DFT results

We ran DFT (r2SCAN) on La2NiPdP2 (P-6m2, no. 187) and found that its interband ε2 (0.5 eV) is 10, its interband ε2 (0.75 eV) is 3.7, its interband ε2 (1 eV) is 7.4, its interband ε2 (1.25 eV) is 23, its interband ε2 (1.5 eV) is 19 and its interband ε2 (2 eV) is 13. We ran DFT (r2SCAN) on MgZrPtAg (F-43m, no. 216) and found that its interband ε2 (0.5 eV) is 60, its interband ε2 (0.75 eV) is 34, its interband ε2 (1 eV) is 31, its interband ε2 (1.25 eV) is 19, its interband ε2 (1.5 eV) is 14 and its interband ε2 (2 eV) is 14. When Mg2WRh5B2 (P4/mbm) is calculated with DFT (r2SCAN), the interband ε2 (0.5 eV) is 47, the interband ε2 (0.75 eV) is 32, the interband ε2 (1 eV) is 33, the interband ε2 (1.25 eV) is 26, the interband ε2 (1.5 eV) is 19 and the interband ε2 (2 eV) is 15. When SrPdPt2Ga2 (P-3m1, no. 164) is calculated with DFT (r2SCAN), the interband ε2 (0.5 eV) is 63, the interband ε2 (0.75 eV) is 45, the interband ε2 (1 eV) is 23, the interband ε2 (1.25 eV) is 12, the interband ε2 (1.5 eV) is 8.1 and the interband ε2 (2 eV) is 9.7. We ran DFT (r2SCAN) on DyMgPd (P-62m, no. 189) and found that its interband ε2 (0.5 eV) is 95, its interband ε2 (0.75 eV) is 68, its interband ε2 (1 eV) is 39, its interband ε2 (1.25 eV) is 21, its interband ε2 (1.5 eV) is 18 and its interband ε2 (2 eV) is 14. We ran DFT (r2SCAN) on VWFe2 (P4/mmm, no. 123) and found that its interband ε2 (0.5 eV) is 73, its interband ε2 (0.75 eV) is 58, its interband ε2 (1 eV) is 48, its interband ε2 (1.25 eV) is 38, its interband ε2 (1.5 eV) is 35 and its interband ε2 (2 eV) is 19. We ran DFT (r2SCAN) on Ba3(CN2)2 (Immm, no. 71) and found that its interband ε2 (0.5 eV) is 18, its interband ε2 (0.75 eV) is 13, its interband ε2 (1 eV) is 9.6, its interband ε2 (1.25 eV) is 13, its interband ε2 (1.5 eV) is 9.0 and its interband ε2 (2 eV) is 7.9. We ran r2SCAN+rVV10 on Ca7As3N2 (Cmmm, no. 65) and found that its interband ε2 (0.5 eV) is 12, its interband ε2 (0.75 eV) is 3.7, its interband ε2 (1 eV) is 4.3, its interband ε2 (1.25 eV) is 4.0, its interband ε2 (1.5 eV) is 1.5 and its interband ε2 (2 eV) is 0.82. When SrPdSb (P-6m2, no. 187) is calculated with r2SCAN+rVV10, the interband ε2 (3 eV) is 8.4 and the interband ε2 (5 eV) is 5.6. We ran DFT (r2SCAN) on Mg2RuIrP2 (Ibam) and found that its interband ε2 (3 eV) is 12 and its interband ε2 (5 eV) is 8.1. We ran r2SCAN+rVV10 on CaHfSb (P4/nmm, no. 129) and found that its interband ε2 (3 eV) is 11 and its interband ε2 (5 eV) is 8.1. We ran DFT (r2SCAN) on Hf8RhPd3 (P4/mmm, no. 123) and found that its interband ε2 (0.5 eV) is 47, its interband ε2 (0.75 eV) is 35, its interband ε2 (1 eV) is 25, its interband ε2 (1.25 eV) is 25, its interband ε2 (1.5 eV) is 23 and its interband ε2 (2 eV) is 26. We ran DFT (r2SCAN) on SrNi6Al12 (R-3m) and found that its interband ε2 (3 eV) is 18 and its interband ε2 (5 eV) is 7.3. When LaYSeS (R3m) is calculated with DFT (r2SCAN), the interband ε2 (0.5 eV) is 85, the interband ε2 (0.75 eV) is 25, the interband ε2 (1 eV) is 40, the interband ε2 (1.25 eV) is 13, the interband ε2 (1.5 eV) is 6.0 and the interband ε2 (2 eV) is 3.1. When V5MnRu4 (P4/mmm) is calculated with DFT (r2SCAN), the interband ε2 (0.5 eV) is 90, the interband ε2 (0.75 eV) is 40, the interband ε2 (1 eV) is 33, the interband ε2 (1.25 eV) is 31, the interband ε2 (1.5 eV) is 30 and the interband ε2 (2 eV) is 31. When Ti2PtCu2AuZn2 (P-4m2, no. 115) is calculated with DFT (r2SCAN), the interband ε2 (0.5 eV) is 13, the interband ε2 (0.75 eV) is 25, the interband ε2 (1 eV) is 48, the interband ε2 (1.25 eV) is 30, the interband ε2 (1.5 eV) is 23 and the interband ε2 (2 eV) is 18. We ran DFT (r2SCAN) on CaIrInGa (Cmc21, no. 36) and found that its interband ε2 (0.5 eV) is 37, its interband ε2 (0.75 eV) is 26, its interband ε2 (1 eV) is 27, its interband ε2 (1.25 eV) is 23, its interband ε2 (1.5 eV) is 23 and its interband ε2 (2 eV) is 11. When LaSe3 (Cmcm) is calculated with r2SCAN+rVV10, the interband ε2 (0.5 eV) is 31, the interband ε2 (0.75 eV) is 13, the interband ε2 (1 eV) is 5.7, the interband ε2 (1.25 eV) is 3.3, the interband ε2 (1.5 eV) is 2.2 and the interband ε2 (2 eV) is 1.2. When Sc5Ga2Ge2 (Cmce, no. 64) is calculated with DFT (r2SCAN), the interband ε2 (0.5 eV) is 50, the interband ε2 (0.75 eV) is 51, the interband ε2 (1 eV) is 40, the interband ε2 (1.25 eV) is 28, the interband ε2 (1.5 eV) is 20 and the interband ε2 (2 eV) is 14. When BaMg6Sn6 (Immm) is calculated with DFT (r2SCAN), the interband ε2 (3 eV) is 15 and the interband ε2 (5 eV) is 3.4. We ran DFT (r2SCAN) on BaAu9In2 (R-3m, no. 166) and found that its interband ε2 (0.5 eV) is 117, its interband ε2 (0.75 eV) is 60, its interband ε2 (1 eV) is 39, its interband ε2 (1.25 eV) is 31, its interband ε2 (1.5 eV) is 19 and its interband ε2 (2 eV) is 15. When NiPdGe2 (Pmn21) is calculated with DFT (r2SCAN), the interband ε2 (0.5 eV) is 43, the interband ε2 (0.75 eV) is 31, the interband ε2 (1 eV) is 23, the interband ε2 (1.25 eV) is 24, the interband ε2 (1.5 eV) is 24 and the interband ε2 (2 eV) is 25. When Pd6Cu2Ag (P-6m2, no. 187) is calculated with DFT (r2SCAN), the interband ε2 (3 eV) is 10 and the interband ε2 (5 eV) is 5.1. We ran DFT (r2SCAN) on BaCa2Ga4 (Immm, no. 71) and found that its interband ε2 (0.5 eV) is 22, its interband ε2 (0.75 eV) is 22, its interband ε2 (1 eV) is 18, its interband ε2 (1.25 eV) is 18, its interband ε2 (1.5 eV) is 18 and its interband ε2 (2 eV) is 15.